DFT results

compound & symmetry & experiment & theory & result \\
\hline
barium orthoarsenate & R-3m & formation enthalpy = -3421.7 kJ/mol (298.15 K) & r2SCAN+rVV10 & ΔHf -2.59 eV atom⁻¹ \\
Fe3Ir13 (110) & Amm2 & - & DFT-r2SCAN & surface energy σ 2.83 J/m2 \\